DFT results

compound, space group, case, theory, remark, result
orthorhombic SrPd, Cmcm, -, r2SCAN, -, "Sr rms displacement from equilibrium along a, ⟨u_a²⟩^(1/2), at 298 K 0.110 Å; b-axis RMS displacement of Sr at 298 K 0.109 Å; u_rms,∥c(Sr, 298 K) 0.114 Å; Pd rms displacement from equilibrium along a, ⟨u_a²⟩^(1/2), at 298 K 0.123 Å; b-axis RMS displacement of Pd at 298 K 0.127 Å; u_rms,∥c(Pd, 298 K) 0.113 Å"
orthorhombic Ag₃TaTe₂Se₂, Cmm2, -, r2SCAN+rVV10 and r2SCAN, -, square of the largest thickness-shear coupling factor k 2.0 %; largest effective transverse piezoelectric coefficient of a clamped film 0.13 C/m2; max. energy harvesting FoM 0.31 GPa
rhombohedral Bi₂MgMnO₆, R3, -, r2SCAN+U and HSE06, -, elastic tensor component C15 -9.8 GPa
MnV3O8, Cm, at 300 K, r2SCAN+U, -, cubic anharmonicity of the forces at classical thermal amplitudes as a percentage of the harmonic term 18; percent of heat-carrying phonon scattering due to four-phonon processes 8; 100 × κC/(κP + κC) 12
tetragonal LaCoGe₃, I4mm, -, r2SCAN, -, resistivity ρa at T = 300 K 28 uOhm cm; ρc(300 K) 24 uOhm cm
Ag5F7, P-1, -, r2SCAN, has imaginary modes, min. phonon freq. (imag. as negative) -54 cm-1
ScGaTe3, Pnma, -, r2SCAN and r2SCAN+rVV10, -, frequency of the highest polar LO mode 266 cm-1
rhombohedral KYS₂, R3̄m, electrons as charge carriers, HSE06 + spin-orbit coupling, -, Seebeck coefficient S at T = 900 K and doping concentration 1e+18 cm⁻³ -682 uV/K; Seebeck coefficient S at T = 900 K and doping concentration 1e+19 cm⁻³ -484 uV/K; Seebeck coefficient S at T = 900 K and doping concentration 1e+20 cm⁻³ -289 uV/K; Seebeck coefficient S at T = 900 K and doping concentration 1e+21 cm⁻³ -119 uV/K